{"compound": "tungsten mononitride", "space_group": "Pm-3m", "system": "Ar bound to the W vacancy, Ar surrounded by 3 W and 7 N, with matrix N pushed off the regular sites", "method": "RPBE on rescaled r²SCAN geometries", "remark": "not checked against measurements; the lowest interstitial has a host atom off its site, which may take a high barrier to reach; in the undisturbed crystal it would dissolve less, bind to vacancies much more strongly and perhaps move faster; the small cell strains the interstitial, raising its energy", "binding energy E_b between the vacancy and the Ar interstitial (zero-point vibrations omitted, positive if binding is favourable) [eV]": 5.56, "trapping energy of interstitial argon at the vacancy (positive if trapping is favourable, including r2SCAN zero-point energy) [eV]": 5.56}
{"compound": "pentatitanium trisilicide", "space_group": "P6_3/mcm", "system": "Ar bound to the Si vacancy, nearest neighbors of Ar: 8 Ti", "method": "RPBE on rescaled r²SCAN geometries", "remark": "not checked against measurements", "binding energy E_b between the vacancy and the Ar interstitial (zero-point vibrations omitted, positive if binding is favourable) [eV]": 0.87, "trapping energy of interstitial argon at the vacancy (positive if trapping is favourable, including r2SCAN zero-point energy) [eV]": 0.89}
{"compound": "TaC", "space_group": "Fm-3m", "system": "Ar trapped at a vacancy of Ta, Ar next to 6 C and 12 Ta", "method": "r²SCAN+rVV10 on rescaled r²SCAN geometries", "remark": "not checked against measurements; the small cell strains the interstitial, raising its energy", "binding energy E_b between the vacancy and the Ar interstitial (zero-point vibrations omitted, positive if binding is favourable) [eV]": 6.23, "trapping energy of interstitial argon at the vacancy (positive if trapping is favourable, including r2SCAN zero-point energy) [eV]": 6.22}
{"compound": "ruthenium dioxide", "space_group": "P4_2/mnm", "system": "Ar bound to the Ru vacancy, nearest neighbors of Ar: 6 O", "method": "r2SCAN", "remark": "not checked against measurements; run without spin, though r2SCAN would give the crystal moments; the small cell strains the interstitial, raising its energy", "binding energy E_b between the vacancy and the Ar interstitial (zero-point vibrations omitted, positive if binding is favourable) [eV]": 5.03, "ZPE-corrected binding energy of interstitial argon to the vacancy (positive for attraction) [eV]": 5.04}